Computed values

Task: estimate the ωB97X-D3(BJ) result for gaseous Ti(NCO)(OMe)3⁻ (doublet, anion of: (isocyanato)trimethoxotitanium).
Answer: Hirshfeld charge q(Ti) 0.53 e, Hirshfeld charge on the isocyanato ligand -0.52 e, lowest Hirshfeld charge on a single methoxo ligand -0.36 e, max. Hirshfeld charge per OMe ligand -0.32 e, Hirshfeld ρ$_s$(Ti) 0.88 and Hirshfeld spin population on the isocyanato ligand 0.05

Task: estimate the PW6B95-D3(BJ)//ωB97X-D3(BJ) result for the reactant complex of the gas-phase abstraction Zn(CH3)2 + CH3 → Zn(CH2)(CH3) + CH4 (doublet) (remark: not checked against measurements).
Answer: enthalpy change from the free reactants at 298 K -8.9 kJ mol⁻¹

Task: estimate the DD-RSH-CAM result for Li on C's site in 3C-SiC [F-43m].
Answer: nearest-neighbor Li-C distance (charge state +3) 1.93 angstrom, Li off-site displacement, q = +3 1.74 angstrom, nearest-neighbor Li-C distance (charge state +2) 1.94 angstrom, Li off-site displacement, q = +2 1.70 angstrom, nearest-neighbor Li-C distance (charge state +1) 1.90 angstrom and Li off-site displacement, q = +1 1.75 angstrom

Task: estimate the optB88-vdW//rev-vdW-DF2 result for the reaction Rh(acac)(cod)* + H* → Rh(cod)* + Hacac* on Rh(111) (Hacac: acetylacetone (enol), acac: acetylacetonate, cod: 1,5-cyclooctadiene) (remark: the same calculation in rev-vdW-DF2 missed its lab check; the path may rise further; a lower path, on which other bonds change too, may exist; only an estimate, as no saddle converged).
Answer: ΔE‡ from the separately adsorbed reactants 1.54 eV

Q: What does transition-state theory on optB88-vdW//r²SCAN+rVV10 give for the reaction [C4H12NSi]* + Mo(CO)6 → [C4H12NSi]Mo(CO)5* + CO at a full inhibitor layer of bis(dimethylamino)dimethylsilane (bound by SiMe2(NMe2)2 + H* → SiC4H12N* + C2H7N; 1.8 per nm²), less one molecule per cell, on a-Al$_2$O$_3$ (7.2 OH/nm²) (10 Pa gas pressure, 1.11 nm² cell) (remark: not checked against measurements; one patch of a glass that a learned potential made; the slab has a lower form; with estimated vibrations)?
A: The log k (base 10, k in s⁻¹) for the surface reaction from the adsorbed state at 250 °C is -3.1.

Task: estimate the r²SCAN+rVV10 result for the band of the Mo-O stretch of O bonded to Mo (mixed with the bend of NH bonded to Al and Mo; the higher in wavenumber of 2 such; one mode per cell) at the reacting site after the step N-H* + MoO2Cl2 → N-MoO2Cl* + HCl on AlN(10$\bar{1}$0) surface with each top-layer Al capped by one NH$_2$ and each top-layer N by one H (lateral cell size 0.9 nm²) (remark: the product may have lower forms).
Answer: mean internuclear distance r of the bonds taking part in the stretch 1.694 angstrom, Cartesian spring constant between the bonded atoms along the internuclear axis 47.7 eV/Å² and contribution of the assigned motion to the band 62 %

Task: estimate the rev-vdW-DF2//r²SCAN+rVV10 result for (diisopropylamino)silane adsorbed on a full inhibitor layer of aniline (bound by aniline → C6H6N* + ½ H2; 5.4 per nm²) on clean Cu(111) surface (lateral cell area: 1.48 nm²) (remark: not checked against measurements).
Answer: molecular E$_{ads}$, negative for exothermic adsorption -0.40 eV

Task: estimate the r²SCAN-D4//PBE0-D3(BJ) result for the gas-phase reaction [Ga(SiH3)3]2 → 2 Ga(SiH3)3 (remark: not checked against measurements).
Answer: reaction enthalpy for dissociation at 298 K 109.4 kJ mol⁻¹

Q: What does ωB97M(2)//PBE0-D3(BJ) give for the gas-phase reaction [LuMe3]2 → 2 LuMe3 (remark: not checked against measurements)?
A: The reaction enthalpy for dissociation at 298 K is 231.1 kJ mol⁻¹.

Task: estimate the PW6B95-D3(BJ)//ωB97X-D3(BJ) result for the gas-phase reaction Ru(chd)(CO)2 + C6H5OH → RuH(OC6H5)(chd)(CO)2 (second reactant: a molecular model of a phenolic hydroxyl; surface modeled: an oxidised carbon mask, or a resist; chd: 1,3-cyclohexadiene) (remark: not checked against measurements).
Answer: enthalpy of the singlet transition state relative to the separated reactants at 298 K 83.9 kJ mol⁻¹

Task: estimate the vdW-DF2 result for octafluorocyclobutane adsorbed on Ru(0001), with a quarter layer of O in hcp hollows (2×2) (molecular adsorption, coverage 0.99 nm⁻²) (remark: not checked against measurements).
Answer: E$_{ads}$ (negative for stable adsorption) -0.36 eV

Task: estimate the DFT-r2SCAN result for ZnO (P63mc) with Ta on 2.78% of the Zn sites (1.2×10²¹ cm⁻³) (periodic array of neutral dopants, at the undoped r2SCAN lattice, site symmetry 3m, no spin-orbit coupling) (remark: not checked against measurements; its carriers are neither clearly free nor bound).
Answer: mean position above E$_v$ of the Ta d level in the conduction band 4.00 eV, energy above the valence band edge of the bottom of the conduction-band Ta d level 3.69 eV, upper edge of the Ta d level in the conduction band relative to the VBM 4.59 eV, occupancy of the Ta d level in the conduction band 0.0 % and Ta weight (Ta d level in CB) 44 %